- hexagonal diamond Si (P63/mmc), [0001] axis strained uniaxially by +1.6%: DFT-LDA mh* (harmonic average over directions) 0.264 m_e, strain energy Es 3.146 meV/atom, applied uniaxial stress (σ > 0 for tension) 3.185 GPa [experiment: unstrained Si (phase not stated): hole mass = 0.16 m_e (lowest hole mass)]
- In2Al3NP4 (R3m): PET-MAD-S 1.6 (machine-learned potential) lowest optical phonon frequency at Γ (imaginary shown as negative) 41.47 cm-1
- Bh CoPt (P-6m2), on the lattice of CoAg: optB86b-vdW net magnetization 1.1 Bohr magnetons per atom [experiment: unstrained CoPt (L1_0, P4/mmm): saturation moment per atom = 0.95 μB (sample only partially ordered, neutron diffraction)]
- Cs2MnSnTe4 (Fddd), [010] axis strained uniaxially by +2.4%: MACE-MPA-0 (machine-learned potential) strain energy Es 0.656 meV/atom, applied uniaxial stress (σ > 0 for tension) 0.203 GPa